{"compound": "the gas-phase protolysis Hf(CH3O)4 + HCl → Hf(CH3O)3Cl + CH3OH", "method": "ωB97X-D3(BJ)", "Hf–O bond distance (reacting bond, first reactant) [Å]": 1.93, "Mayer bond order in reactant 1 of the Hf–O bond involved in the reaction": 0.98, "q_Hirshfeld(Hf) in the first reactant [e]": 0.88, "separation between the H and Cl atoms of the second reactant's reacting bond [Å]": 1.28, "Mayer bond order of the second reactant's reacting hydrogen–chlorine bond": 0.99}
{"compound": "clean copper (110) surface", "system": "reaction Hf(NMe2)4 → C8H23HfN4* + H* (by C-H scission; Hf(NMe2)4 = tetrakis(dimethylamido)hafnium) at a full inhibitor layer of butanethiol (bound by BuSH → C4H9S* + ½ H2; 5.6 per nm²), less one molecule per cell,, 1.08 nm² slab cell, gas phase at 10 Pa", "method": "transition-state theory on optB88-vdW//r²SCAN+rVV10", "remark": "not checked against measurements; a product has no bond to the surface, and might desorb; the inhibitors move aside, over an unknown barrier; with estimated vibrations", "common logarithm of the rate coefficient for the reverse process (per second) at 250 °C": 9.5}
{"compound": "free-standing ZrO2 slab (parent phase: polar orthorhombic Pca21, orientation: (001), cation layers: 6)", "system": "Ps along c, 1×2 surface mesh, O²⁻ added to and removed from the positive and negative faces respectively, 1 each per 53 Å² cell", "method": "HSE06 on r²SCAN+rVV10 geometries", "remark": "not checked against measurements; rough, as the bare film leaves this phase", "surface charge-pair formation energy E_f with respect to the clean film (per pair, negative when favoured) [eV]": 1.948}
{"compound": "GaMe3 adsorbed on amorphous Si2N2O with 1.7 NH2, 3.4 OH and 3.4 NH per nm²", "system": "coverage 0.85 per nm², intact", "method": "r²SCAN+rVV10", "remark": "one small patch, and a learned potential made the glass; the surface is metastable, as it has a lower form", "deformation energy of the surface [eV]": 0.20, "deformation energy of the adsorbate [eV]": 0.17, "adsorbate-surface interaction energy E_int at the adsorbed geometry [eV]": -1.37, "nonlocal dispersion component of E_ads [eV]": -0.37}
{"compound": "4H-SiC", "space_group": "P63mc", "system": "Sc substituting for C (Sc_C), lattice site of multiplicity 2 and Wyckoff letter b, bonded to 4 Si, bond lengths averaging 1.88 Å", "method": "r²SCAN with HSE06 band edges + a polaron self-interaction correction", "remark": "less sure for a partly filled d or f shell; the host's gap may be too narrow; this method missed its lab check", "E(+1/0) - E_VBM [eV]": 2.60, "E_CBM - E(+1/0) [eV]": 0.54}
{"compound": "wurtzite Al0.75Sc0.25N with Ca on 2.08% of the cation sites and O on 2.08% of the anion sites", "system": "stress-free, one quasi-random Al35Sc12CaN47O cell", "method": "r²SCAN", "piezoelectrically stiffened longitudinal sound velocity along the c axis [km s⁻¹]": 9.29}
{"compound": "amorphous oxide with a metal composition of In:Ga:Zn = 4:1:1", "system": "O atom (bonded to 3 In and 1 Ga; 3.12 Å from the defect) at interstitial H (charge -1; as a hydroxyl; nearest metals In at 2.3 Å, Zn at 2.4 Å, In at 2.5 Å, Zn at 2.5 Å and In at 2.7 Å)", "method": "HSE06 on r²SCAN geometries", "remark": "such values missed their lab check; a learned potential made the glass; it may ionize in a larger cell; metals trap two of the electrons, and in HSE06 such forms are almost never as stable as charge +1", "electric quadrupole coupling constant C_Q of the O-17 nucleus [MHz]": -3.42}
{"compound": "rutile TiO2", "system": "(100) film at -3% biaxial strain, space group Pnnm, the ideal rutile cell's axes, single domain at 0 K and fixed strain", "method": "r²SCAN+rVV10 with PBEsol's Born charges and ε∞", "remark": "this method missed its lab check; undoped rutile TiO2 comes out much too soft", "large-signal εr (E ⊥ film plane, ±1 MV/cm)": 176, "electric-field-induced polarisation normal to the film plane at 1 MV/cm [μC/cm²]": 15.46, "capacitive energy density at 1 MV/cm (E ⊥ film plane) [J/cm³]": 7.33}
{"compound": "Rh–I bond scission of RhI* to Rh* + I* over Rh(111)", "method": "harmonic transition-state theory on RPBE//rev-vdW-DF2", "log10 of the rate constant of the forward reaction in s⁻¹ at 200 °C": 10.3, "log10 of the rate constant of the forward reaction in s⁻¹ at 300 °C": 10.7, "log10 of the rate constant of the forward reaction in s⁻¹ at 400 °C": 10.9, "common logarithm of the rate constant of the back reaction in s⁻¹ per site, at 300 °C and unit coverages": 11.2}
{"compound": "hydrogenated amorphous SiC with 42 atomic percent hydrogen (simulated as Si40C44H60)", "system": "reaction Si-H + HCl → Si-Cl + H2 of one molecule with one Si-H bond, single representative bond, r = 1.48 Å, attacked Si: r(Si-H) = 1.48 Å, r(Si-C) = 1.92/1.93/2.03 Å, leaving H: bound to 1 Si", "method": "r²SCAN on r²SCAN+rVV10 geometries", "remark": "the same calculation in r2SCAN+rVV10 missed its lab check on reaction energies; the glass is a bond-switching model", "net reaction energy (zero at infinitely separated molecule and glass, byproduct evolved as free gas, exothermic negative) [eV]": 0.07}
{"compound": "amorphous InGaZnO4", "system": "O atom (bonded to 1 In, 1 Ga and 2 Zn; to 1 Ga and 2 Zn without the defect; 3.64 Å from the defect) at an O vacancy holding one H (charge -1; as H on metal; the missing O was bonded to 3 In and 1 Zn; nearest metals Zn at 1.7 Å, In at 2.0 Å, In at 2.3 Å, In at 2.3 Å and Zn at 3.0 Å)", "method": "HSE06 on r²SCAN geometries", "remark": "such values missed their lab check; a learned potential made the glass; it may ionize in a larger cell; metals trap two of the electrons, and in HSE06 such forms are almost never as stable as charge +1; the sign means little, as η is near 1", "electric quadrupole coupling constant C_Q of the O-17 nucleus [MHz]": -1.45}
{"compound": "oxygen-deficient wurtzite Zn0.67Mg0.33O (2.08% of O sites vacant, no charge compensation)", "system": "0 GPa, Zn32Mg16O47 quasirandom supercell, single configuration", "method": "r²SCAN+rVV10", "volume per cation site [Å3]": 23.21, "c/a axial ratio": 1.592, "average internal structural parameter u": 0.3830}
{"compound": "monoclinic HfO2", "space_group": "P21/c", "system": "C substituting for O (C_O), charge -1, spin 1/2, on the O site with 4 Hf at a mean 2.20 Å, about C1 symmetry, nucleus: Hf with 6 O at 2.08 to 2.24 Å and 1 C at 2.20 Å, 2.2 Å from the atom with the most spin", "method": "DD-PBE0 on HSE06 geometries", "remark": "this charge is never the stable one; the isotropic part lacks core polarization", "¹⁷⁷Hf Fermi contact hyperfine interaction [MHz]": -18.9, "¹⁷⁷Hf anisotropic hyperfine parameter b (A∥ = a + 2b) [MHz]": -0.75}
{"compound": "the reactant complex of the gas-phase abstraction Ir(EtCp)(chd) + H → Ir(cyclo[C(CH2CH2)CHCHCHCH])(chd) + H2", "system": "doublet; chd: 1,3-cyclohexadiene", "method": "PBE0-D3(BJ)//ωB97X-D3(BJ)", "remark": "not checked against measurements", "H − H(separated reactants) at 298 K [kJ/mol]": -2.3}
{"compound": "a-SiO2 (4.1 OH/nm²)", "system": "reaction O-[C5H15N2Si]* + MoCl5 → O-MoCl4* + [C5H15N2Si]Cl at a full inhibitor layer of tris(dimethylamino)(methyl)silane (bound by SiMe(NMe2)3 + H* → SiC5H15N2* + C2H7N; 1.4 per nm²), less one molecule per cell,, 1.45 nm² slab cell, gas phase at 10 Pa", "method": "transition-state theory on rev-vdW-DF2//r²SCAN+rVV10", "remark": "not checked against measurements; one patch of a glass that a learned potential made; the slab has a lower form; with estimated vibrations", "log10 of the site-normalised net rate (s⁻¹) at 250 °C, parallel reactions not considered": -19.4, "log10 of the site-normalised net rate (s⁻¹) at 400 °C, parallel reactions not considered": -15.4, "log10 of the site-normalised net rate (s⁻¹) at 550 °C, parallel reactions not considered": -12.8}
{"compound": "fragmentation of adsorbed SiH4 into adsorbed SiH3 and one hydrogen adatom on the Si-terminated (111) face of C54 TiSi2 precovered with bromine at an areal density of 8.8 atoms/nm²", "system": "1.36 nm² of surface per periodic cell", "method": "harmonic transition-state theory on RPBE//rev-vdW-DF2", "remark": "the layer has a lower arrangement that the search missed; the barrier may be too high, as the path starts above the reactants' lowest state; the surface itself rearranges; counts from the reactant's rearranged layer; the top may be too high, as its layer is in a higher form than the reactant's; the search may have missed a lower arrangement of the layer; may include a further rebuilding of the surface; the layer is metastable", "log10(reaction probability per collision from the gas) at 300 °C, site blocking by the layer ignored": -23.4}